DFT results

| Compound | Case | Method | Remark | Result |
|---|---|---|---|---|
| single Ir atom on unsupported 1H-phase WS2 monolayer with one W atom removed | - | rev-vdW-DF2 on r²SCAN+rVV10 geometries | the same calculation in r2SCAN+rVV10 missed its lab check; a lower path may be missing | energy relative to the free atom (at the transition state for passing through) -9.83 eV; energy relative to an adatom on the pristine sheet (at the transition state for passing through) -6.74 eV |
| a free-standing (-111) film of 6 cation layers cut from monoclinic (P21/c) Hf0.5Zr0.5O2 | Hf and Zr in alternate planes, bare, doped with 1 Sr for Hf and 1 O vacancy per 44 Å² cell, dopants in the outermost cation layer | r²SCAN+rVV10 | not checked against measurements | solution energy (taking up rock-salt SrO and giving off monoclinic HfO2) -0.908 eV per Sr; change on doping in the vacuum-level step (face near the dopants minus far face) -1.29 eV |